Calculated properties

With r2SCAN + SOC, we obtain for CsK2I3 (Immm, no. 71) a r2SCAN E_g w/ SOC of 4.22 eV.
Calculations on Ti5MoSn2 (I4/mmm) with r2SCAN meta-GGA yield a shortest Ti–Mo bond length of 2.79 Å, a first-neighbor distance r(Ti–Ti) of 2.79 Å and a shortest Ti–Sn bond length of 2.91 Å.
With r2SCAN meta-GGA, we obtain for TaNb4V (P-3m1, no. 164) a CIELAB lightness of 80, an a* of 0.00, a b* of 2 and a chroma C* of 2.
Calculations on Sr3CaIrO6 (R-3c) with r2SCAN meta-GGA yield a m_e* in the ab plane of 4.1 m_0 and an effective electron mass in the c direction of 6.1 m_0.
With r2SCAN+rVV10, we obtain for C7H7NO5S (P-1) a main component V_zz of the EFG tensor at N of -2.46 ×10²¹ V/m², an EFG asymmetry parameter η at the N site of 0.04, an unsigned quadrupole coupling constant (QCC) of N of 1.21 MHz, a maximum nitrogen nuclear quadrupole resonance (NQR) frequency of 0.922 MHz, a main component V_zz of the EFG tensor at S of 8.92 ×10²¹ V/m² and an EFG asymmetry parameter η at the S site of 0.22.
Calculations on CaTiF5 (P21/c, no. 14) with r2SCAN+U yield an effective electron mass in the c direction of 5.9 m_0.
With r2SCAN meta-GGA, we obtain for K2PtPaO6 (Fm-3m) a bare Drude plasma energy of 2.43 eV, a lowest-energy plasmon of 1.01 eV, an interband threshold energy E_ib of 3.49 eV, a width of the transparent region above the plasmon frequency of 2.47 eV, an α_s (opaque sample) of 80 % and a visible transmittance T_vis at a film thickness of 10 nm of 94 %.
With r2SCAN meta-GGA, we obtain for BaGeTeO6 (P-31c, no. 163) an energy separation ΔE to the next valence band of 0.00 eV.
Calculations on Na2Ga2GeSe6 (Fdd2, no. 43) with r2SCAN+rVV10 yield a bulk modulus B of 27 GPa.
Calculations on Sc5NiAu4 (P4/mmm, no. 123) with r2SCAN meta-GGA yield a shortest Sc–Ni bond length of 2.79 Å and a shortest Sc–Au bond length of 2.91 Å.
With r2SCAN+U, we obtain for CsCuRhF6 (Imma, no. 74) an average QTAIM charge of Cs of 0.95 e, an average QTAIM charge of Cu of 1.48 e, an average QTAIM charge of Rh of 1.68 e and an average QTAIM charge of F of -0.69 e.
Calculations on Sr2MgAg7 (P-4m2, no. 115) with r2SCAN meta-GGA yield a shear modulus of 12.2 GPa, an elastic modulus of 34.0 GPa, a lateral contraction ratio ν of 0.39, a theoretical density of 6.78 g cm⁻³, an inverse volume compressibility of 51.5 GPa and an A_U of 1.3.
Calculations on BaCaCdP2 (Cmc21, no. 36) with r2SCAN+rVV10 shifted to the HSE06 gap yield a theoretical absorption edge offset above E_g of 0.29 eV, a lowest photon energy with direct absorption coefficient α_dir ≥ 10 μm⁻¹ of 2.51 eV, a direct-transition absorption coefficient α(589 nm) of 2.4 per μm and an ideal solar conversion efficiency of a 0.5 micron thick PV cell without phonon-assisted absorption of 21.0 %.
With r2SCAN meta-GGA, we obtain for Pd6Sb2P (P-62m, no. 189) a main component V_zz of the EFG tensor at Sb of 9.40 ×10²¹ V/m², an EFG asymmetry parameter η at the Sb site of 0.00, an unsigned quadrupole coupling constant (QCC) of Sb of 123 MHz, a maximum antimony nuclear quadrupole resonance (NQR) frequency of 37.0 MHz, a main component V_zz of the EFG tensor at P of -2.36 ×10²¹ V/m² and an EFG asymmetry parameter η at the P site of 0.00.
With r2SCAN meta-GGA, we obtain for CaRh2SiP (I4mm, no. 107) a CIELAB lightness of 76, an a* of -1, a b* of 13 and a chroma C* of 13.
With r2SCAN shifted to the HSE06 gap, we obtain for Fr3RhH6 (Fm-3m) a lowest photon energy with direct absorption coefficient α_dir ≥ 10 μm⁻¹ of 5.11 eV, a direct-transition absorption coefficient α(589 nm) of 0.00 per μm and an ideal solar conversion efficiency of a 0.5 micron thick PV cell without phonon-assisted absorption of 0.0 %.